According to GGA-PBEsol, hexagonal Ce1 Cl6 La1 (P-6) has a unit-cell edge length a of 7.436 Å and a lattice parameter c of 4.242 Å.
According to GGA-PBE, a 2D sheet of Ge1 Sn1 Te4 has an electronic density of states near the Fermi level (within about 0.4 eV) of 0.637 states/eV per atom.
According to GGA-PBE, a neutral silicon interstitial in monoclinic Ge1 Si11 (Cm) (silicon-rich, 36 atoms/cell) (remark: doubtful: it includes the strain energy of another functional's geometry) has a defect formation energy of 3.41 eV.
According to GGA-PBE, a (10-10) film of TaNbN2 (about 10 Å thick, with C for the outermost N) has an electronic density of states near the Fermi level (within about 0.2 eV) of 0.381 states/eV per atom.
According to LDA, Bi substituting for Ge (next to 3 Ge and 1 Si) in SiGe (P21/m) (under +2% of biaxial strain in the (001) plane ({110} on the underlying cubic axes), 1 in 16) (remark: doubtful: it includes the strain energy of another functional's geometry) has a ΔE_sub of 1.21 eV.
According to PET-OMAD-S (machine-learned potential), orthorhombic Ag2 Cs1 I3 (Cmcm) has a Hill shear modulus of 5.18 GPa, an isotropic Young's modulus in the Voigt–Reuss–Hill (VRH) scheme of 13.30 GPa, a Poisson's ratio (Hill) of 0.285, a longitudinal sound speed in the polycrystalline material of 1.821 km/s, a S-wave velocity of the polycrystalline material of 0.998 km/s and an elastic Debye temperature θD of 97.81 K.
According to r²SCAN, a neutral H interstitial in Cu (Fm-3m) (27-atom cell, from the pure elements) has a defect formation energy of 0.48 eV.
At the PBE+D3(BJ) level, chlorine substituting for sulfur (site 2 of 5) in trigonal S5 Se1 Ti3 (P3m1) (site fraction 1/20) shows an electronic density of states near the Fermi level (within about 0.4 eV) of 0.290 states/eV per atom.
According to GGA-PBE, the (001) facet of tetragonal LiInO2 (d_slab = 7.1 Å) has a calculated Eg (direct) of 1.445 eV.
At the PBE+D3(BJ) level, a sheet of Janus SnSSe (P3m1) (1 layer) (remark: doubtful) shows a CBM depth below vacuum of 5.03 eV.
At the GGA-PBEsol level, the (010) surface of ReSb4 (P-1) (12.9 Å film) shows an electronic density of states near the Fermi level (within about 0.2 eV) of 0.509 states/eV per atom.
According to GGA-PBE, the (0001) facet of rhombohedral Fe6 Ge4 Li1 (R-3m) (d_slab = 12.7 Å) (remark: not the ground state) has a work function Φ of 4.68 eV.
At the SevenNet-0+D3(BJ) (machine-learned potential) level, a sheet of tolbachite (CuCl2) (C2/m) (1 layer) shows a cleavage energy of 0.21 J m-2.
At the RPBE level, tetragonal Co12 Nb1 Ta1 Ti2 (I4/mmm) shows a volume of 12.0 Å3/atom.
At the HSE06+D3(BJ) level, the (110) surface of zinc-blende HgSe (F-43m) (11.1 Å film) shows a calculated Eg (direct) of 0.950 eV. Experiment gives bulk HgSe (F-43m) a band gap of 0.0 eV (zero-gap material).
At the GGA-PBEsol level, silicon substituting for nitrogen (site 3 of 4) in triclinic Al2 N4 Nb1 O2 Ta1 (P1) (site fraction 1/12) shows a unit-cell edge length a of 5.502 Å, a cell parameter along the b axis of 5.930 Å, a lattice parameter c of 5.808 Å, a mean dopant-site bond length (CN = 3) of 2.477 Å and a ΔV_atom/V_atom of 3.626 %.
According to revPBE+D3(BJ), the (001) facet of orthorhombic Ba1 Ge2 Sn1 (Cmcm) (d_slab = 10.4 Å) has a DOS(EF) of 0.179 states/eV per atom.
At the LDA level, the (001) facet of α-Al (d_slab = 10.1 Å) shows a surface energy of 1.12 J m-2. Measurements on Al (Fm-3m) find a mean surface energy of 1.14 J/m² (at 23-32% of melting temperature, possibly oxidized surface, void annealing).
According to HSE06@PBE, a 2D sheet of orthorhombic Sb2S3 (number of layers: 3) has an ionisation energy of 5.80 eV.
At the PET-OMAD-S (machine-learned potential) level, cubic Li1 Sr3 (Fm-3m) shows an alloy formation energy referenced to the Im-3m phases of strontium and lithium of 85.40 meV/atom.
According to GGA-PBE, a neutral tantalum vacancy (site 2 of 2) in monoclinic C5 Ta4 Zr1 (C2/m) (calculated in a cell of 30 atoms) has a mean outward displacement of first-shell atoms from the defect site of 0.066 Å and a largest host-atom relaxation distance of 0.086 Å.
At the GGA-PBEsol level, the (10-10) surface of CoPd (R-3m) (6.1 Å film) shows a mean nearest-neighbour distance of 2.450 Å, a vertical distance between the film's topmost and bottommost nuclei of 5.012 Å and a minimum interatomic distance of 2.347 Å.
At the GGA-PBEsol level, a neutral oxygen vacancy (site 2 of 2) in β-CuGaO2 (calculated in a cell of 32 atoms) shows a mean outward displacement of first-shell atoms from the defect site of -0.227 Å and a largest host-atom relaxation distance of 0.839 Å.
At the PBE+D3(BJ) level, a 2D sheet of monoclinic S3 Se1 W2 (Cm) (layer number N = 1) shows a mean nearest-neighbour distance of 2.429 Å, a vertical distance between the top and bottom atoms of 3.526 Å, a unit-cell edge length a of 3.190 Å and a cell parameter along the b axis of 11.04 Å.
At the rev-vdW-DF2 level, a 2D sheet of hexagonal B1 N1 (P-6m2) (layer number N = 1) shows a mean nearest-neighbour distance of 1.449 Å, a vertical distance between the top and bottom atoms of 0.000 Å and a unit-cell edge length a of 2.509 Å.
According to PET-OMat-S (machine-learned potential), the (10-10) facet of trigonal Al3 Cu2 Ni1 (P-3m1) (d_slab = 10.7 Å) has a surface energy of 1.34 J m-2.
At the GGA-PBEsol level, monoclinic Al1 As2 Ga1 In1 Sb1 (C2) shows a mean separation ⟨d⟩ between antimony and its 4 closest neighbors of 2.672 Å and a mean separation ⟨d⟩ between arsenic and its 4 closest neighbors of 2.539 Å.
At the r²SCAN level, a sheet of SbGaSe2Te (R3m) (3 layers) (remark: doubtful) shows a work function Φ of 4.14 eV.
According to GGA-PBE, tetragonal In1 N4 Sc3 (I4/mmm) has a unit-cell edge length a of 4.565 Å and a lattice parameter c of 9.161 Å.
At the PBE+D3(BJ) level, orthorhombic WTe2 shows a volume of 24.5 Å3/atom.
At the SCAN level, tetragonal As1 Cu1 N2 (I-42d) (remark: doubtful: it includes the strain energy of another functional's geometry) shows a formation energy from the elements of 0.37 eV per atom.
According to PBE+U, the (100) facet of monoclinic Cu1 Na1 O2 (C2/m) (d_slab = 8.6 Å) (remark: doubtful: it includes the strain energy of another functional's geometry) has a surface energy of 0.33 J m-2.